At the SevenNet-0 (machine-learned potential) level, RuRhAgAl (F-43m) shows an arithmetic mean of the Voigt and Reuss shear moduli of 12.33 GPa, a Hill-averaged Young's modulus of 36.08 GPa, an elastic constant C11 of 174.5 GPa, an elastic constant C12 of 160.6 GPa, an elastic constant C44 of 18.03 GPa and a Poisson's ratio (Hill) of 0.464.

According to PBEsol, CsKBrI (P4mm) has a minimum optical phonon frequency ω_min at the Γ point (imaginary modes negative) of 24.14 1/cm, a mean high-frequency relative permittivity of 2.724, a n_avg (long-wavelength limit, mean over directions) of 1.651 and an optical anisotropy Δn (ne − no) of -0.008.

At the LDA (VWN) level, Bi2TeI (R-3m) shows a calculated bandgap energy of 0.0 eV.

At the LDA level, PbCdSSe (R3m) (uniaxial strain ∥ [0001]: -1%) shows a calculated lowest direct band-gap energy E_dir of 0.750 eV.

At the PBEsol level, rock-salt LaTe (Fm-3m) shows a near-Fermi-level density of states (DOS, window half-width ≈ 0.2 eV) of 0.679 states/eV per atom and an avg. Fermi velocity vF of 6.551 10⁵ m/s.

According to SevenNet-0 (machine-learned potential), Mg2GeSiN4 (Pc) (remark: without LO-TO splitting) has an ω_max(Γ) of 854 1/cm.

According to rVV10, MoSeTe (R3m) (under +6.75% shear between [1-100] and [11-20]) has a strain energy per atom of 16.59 meV per atom and a tangential stress of 3.271 GPa.

At the LDA level, ZrWSn2Se4S4 (C2/m) (+1.5% (100) biaxial strain, out-of-plane dimension fixed) shows a strain energy per atom of 2.625 meV per atom and an average in-plane normal stress (+ tensile, − compressive) of 1.209 GPa.